DFT results

PBEsol run on Cl2 In1 Se2 Y1, two-dimensional crystal, with the lattice vectors of YInTe2Cl2 finished: hole effective mass (harmonic mean over directions) = 2.812 m_e
MACE-MPA-0 (machine-learned potential) run on Ge3 N8 Si3 (space group R3, rhombohedral) finished: lowest zone-centre optic mode frequency (negative when imaginary) = 168.0 cm⁻¹
PBE run on Pb4SnSe5 (space group I4/mmm) finished: average volume per atom = 29.6 Å3/atom
PBEsol run on Al2 As1 Sb1 (space group R3m, rhombohedral) finished: C13 = 33.10 GPa, C33 = 120.5 GPa, C44 = 28.83 GPa
GFN1-xTB (tight binding) run on C4 Si3 Sn1 (space group Cm, monoclinic) finished: average volume per atom = 11.6 Å3/atom
PET-OMat-S (machine-learned potential) run on Ga2 Li2 Sr1 (space group I4/mmm, tetragonal), +3% biaxial strain in (001), no Poisson relaxation (remark: without LO-TO splitting) finished: highest optical phonon frequency at Γ = 299 cm⁻¹
PBEsol run on GeSe (germanium monoselenide), two-dimensional crystal, uniaxially strained by +2.25% along a shortest lattice vector, transverse dimensions unchanged finished: lowest zone-centre optic mode frequency (negative when imaginary) = 52.09 cm⁻¹
SCAN run on RuNiAl3 (space group I4mm) (remark: doubtful: it includes the strain energy of another functional's geometry) finished: E_form = -0.74 eV per atom